First-principles data

Within HSE06 on r²SCAN geometries, an O vacancy (charge +1; the missing O was bonded to 3 In and 1 Ga; nearest metals Ga at 2.2 Å, In at 2.3 Å, In at 2.4 Å, In at 2.8 Å and In at 3.0 Å) in reduced-density amorphous InGaZnO₄ (ρ = 5.53 g cm⁻³) (remark: not checked against measurements; a learned potential made the glass; this form is never the stable one in HSE06) is found to have an In, Ga and H hyperfine-induced ESR width (SD of the full spectrum about its centre) of 565.0 mT, an overall ESR hyperfine broadening from In, Ga and H nuclei (standard deviation σ, single dominant nucleus excluded) of 9.6 mT and a participation ratio P of the spin distribution (~170-atom cell, whole cell = 1) of 0.027.